Computed values

Compound, Case, Method, Remark, Result
O_i near the a-HfO2/a-In3GaZn2O8 interface, "distance to interface 1 = 5.9 Å, in a-HfO2, local coordination 2 Hf + 1 O at q = +2, 3 Hf at q = -2", DFT-r2SCAN, one site in one model; a metastable level in HSE06; the glass itself may hold the carrier; includes a wider rearrangement of the stack; the defect moves or rebonds away from this site; not converged with the cell's size; the same calculation in HSE06 missed its lab check, "Et − Ev (+2/+1), a-In3GaZn2O8 0.97 eV; Et − Ev (-1/-2), a-In3GaZn2O8 0.29 eV"
V_O + N near the interface of a-Al2O3 on a-In3GaZn2O8, at a depth of 0.4 Å in amorphous Al2O3 from interface 1, DFT-HSE06, one site in one model; this method missed its lab check, "Et − Ev (+2/+1), a-In3GaZn2O8 1.45 eV; Et − Ev (+1/-1), a-In3GaZn2O8 1.53 eV"